DFT results

SOGGA gives the point defect Ru<sub>Hf</sub> (12-fold site) in Hf<sub>5</sub>Te<sub>4</sub> (I4/m) (1/15 substitution) an electronic DOS in a window of about ±0.4 eV centered on the Fermi energy of 0.589 states/eV per atom.

PBEsol predicts that the (0001) surface of CdSb<sub>2</sub> (P-3m1) (slab thickness = 21.9 Å) has a surface formation energy of 0.88 J/m^2.

r²SCAN gives the point defect Ge<sub>Al</sub> in cubic AlF<sub>3</sub> (1/16 substitution) a cell spin magnetic moment of 1 μB and a maximum site-projected spin moment of 0.348 μB.

rev-vdW-DF2 predicts that a (110) surface slab of Ag<sub>8</sub>ScZn<sub>2</sub> (roughly 8 angstroms thick, using the ordered phase's crystallographic axes, outermost silver atoms replaced by gold) has an electronic DOS in a window of about ±0.2 eV centered on the Fermi energy of 0.413 states/eV per atom.